Computed values

a mean-field microkinetic model on rev-vdW-DF2 (worse than guessing on published processes) gives thermal ALD of NiSi with a NiCl$_{2}$ half-cycle followed by a SiH$_{3}$Cl half-cycle on Ni/Si-terminated NiSi(010), axis setting b < a < c (doses: 10 Pa for 2 s then 100 Pa for 10 s, with 5 s purges) (remark: this model missed its lab check; growth may be false or begin too cold, as the functionals may put it too far downhill; growth from the precursor alone may be false; some by-products' volatility is assumed; saturation is unsure, as dense layers rebuild the surface; by-products leave only because the model's crowding weakens their binding; unlimited, CVD-like growth from an endless supply of gas, off the film's composition, with solid NiCl2 favoured; the amount may depend on the film's assumed reach) a net growth per cycle of nickel at a deposition temperature of 300 °C of 40 atoms/nm² and a net growth per cycle of silicon at a deposition temperature of 300 °C of 80 atoms/nm². a mean-field microkinetic model on optB88-vdW//rev-vdW-DF2 (worse than guessing on published processes) predicts that thermal ALD of Ni on Ni(111) using Ni(Me-amd)2 followed by O$_{2}$ and then CH$_{3}$OH (doses: 10 Pa for 2 s then 100 Pa for 10 s then 100 Pa for 10 s, with 5 s purges, Me-amd: N,N'-dimethylacetamidinate) (remark: this model missed its lab check; the model has no sink for the precursor's carbon, so any that stays limits growth; saturation is unsure, as dense layers rebuild the surface; no growth of Ni, with solid NiO favoured; that may be false, as this functional puts deposition too far uphill) has a net growth per cycle of nickel at a deposition temperature of 100 °C of 0.00 atoms/nm².